DFT results

Task: estimate the PBE result for MnNiP$_2$S$_6$ [C2] (under biaxial strain of +2.4% in the (001) plane).
Answer: largest on-site spin moment 4.057 μ_B

Task: estimate the r2SCAN result for a 2D sheet of CoBr$_2$.
Answer: largest on-site spin moment 2.591 μ_B

Task: estimate the PBEsol result for AuInMn$_3$O$_8$ [Cm].
Answer: largest on-site spin moment 2.807 μ_B

Task: estimate the PBE+U result for SrBi$_2$Fe$_2$O$_7$ [R32].
Answer: largest on-site spin moment 4.170 μ_B

Q: What does PBE+U give for Ba$_3$Mn$_2$MoO$_9$ [P6$_3$/mmc]?
A: The largest on-site spin moment is 4.050 μ_B.

Q: What does r2SCAN give for Sr$_3$MnO$_5$ [I4/mcm]?
A: The largest on-site spin moment is 2.640 μ_B.

Q: What does r2SCAN give for Li2FeTe2 [P-4m2] (spins alternating (110) planes)?
A: The largest on-site spin moment is 3.318 μ_B.

Task: estimate the PBE+U result for MgFeGaO4 [Ccc2].
Answer: largest on-site spin moment 4.260 μ_B